Calculated properties

Within PET-OMAD-S+D3(BJ) (machine-learned potential), InAl2GaO6 [No. 146] (biaxial ε∥ = +3%, (0001) plane) is found to have a strain energy of 24.14 meV atom⁻¹ and an average of the two in-plane principal stresses (tension taken as positive) of 13.11 GPa. Within PBEsol+D3(BJ), CdHgAsCl [No. 156] is found to have a calculated bandgap energy of 0.0 eV. Within PBE+D3(BJ), WMoS2Se2 [No. 187] (biaxial ε∥ = +2.4%, (0001) plane) is found to have a wavenumber of the lowest-lying optical phonon at the Brillouin zone centre (negative if imaginary) of 30.43 cm-1. TiNbI6 [No. 225] (at 1 gigapascals) was studied in PBEsol, where its cell length a equals 10.94 angstrom, its ρ_calc equals 4.574 g/cm^3, its mean distance to the closest neighbouring atom equals 2.727 angstrom and its average nearest-neighbor distance at the 2-coordinate I site equals 2.736 angstrom. CdAl2SnO6 [P-6m2] was studied in r2SCAN, where its density of states N(E) averaged over approximately EF ± 0.2 eV equals 0.098 states/eV per atom. Pt3In3BC [No. 38] was studied in PBE, where its volume equals 22 A^3/atom. BaSrRu2O6 [Imm2] was studied in LAK, where its density of states N(E) averaged over approximately EF ± 0.2 eV equals 0.228 states/eV per atom, its spin polarization P close to the Fermi level equals -95.93 % and its maximum site-projected spin moment equals 1.373 μ_B. AlBN2 [C2/m] was studied in LDA+SOC, where its calculated minimum direct band gap equals 3.068 eV. Within r2SCAN+rVV10, Ni2GeO4F2 [No. 62] is found to have a maximum site-projected spin moment of 0.891 μ_B. CuPt-ordered InGaSb2 [R3m] was studied in PBEsol, where its relative energy vs. the R-3m polymorph equals -100.0 meV atom⁻¹. Within rev-vdW-DF2, SnZrSe4 [P-3m1] (remark: doubtful: the gap is so narrow that the bands may be inverted) is found to have a hole effective mass mh* harmonically averaged over directions of 0.505 m₀. Within rVV10, Sn5C4Ge [No. 156] is found to have a ΔHf of 0.8 eV atom⁻¹. Within PBE, KMo2AgC2 [P-6m2] (+0.75% uniaxial strain along [0001]) is found to have a calculated bandgap energy of 0.0 eV. HfZrTaO6 [No. 156] (strained +2.25% in shear between [11-20] and [0001]) was studied in PET-MAD-S 1.6 (machine-learned potential), where its strain energy equals 3.192 meV atom⁻¹ and its tangential stress equals 4.284 GPa. Within PBEsol, Ta3Si5 [No. 123] (same cell size and shape as Ta3Ge5) is found to have a density of states N(E) averaged over approximately EF ± 0.2 eV of 0.786 states/eV per atom. Within LDA, Ag3NaS2 [No. 72] (same cell size and shape as Ag3CuS2) is found to have a hole effective mass mh* harmonically averaged over directions of 0.415 m₀.